Calculated properties

Calculations on amorphous La0.5Ta0.24Hf0.21Zr0.05O1.87 with r²SCAN+rVV10 (remark: a learned potential made the glass) yield a volumetric mass density of 7.238 g/cc, a Young's modulus of 92.5 GPa, a mean number of nearest neighbours around a cation of 6.57, an average bond length of 2.299 Å and a formation energy relative to the pure elements of -3.60 eV atom⁻¹.

With r²SCAN with HSE06's shift, we obtain for amorphous Zn0.35Si0.3W0.2Ga0.15O1.775 (remark: a learned potential made the glass) a calculated Tauc gap energy E_T of 4.31 eV and a refractive index at 633 nm of 1.756.

Calculations on amorphous Ti0.91Te0.09O2 with r²SCAN with HSE06's shift (remark: a learned potential made the glass) yield a calculated Tauc gap energy E_T of 3.73 eV and a refractive index at 633 nm of 2.423.

With r²SCAN+rVV10, we obtain for amorphous Ge15Se80Te5 (remark: a learned potential made the glass) a volumetric mass density of 4.315 g/cc, a Young's modulus of 13.3 GPa, a mean coordination number of 2.30, an average bond length of 2.390 Å and a formation energy relative to the pure elements of -0.0494 eV atom⁻¹.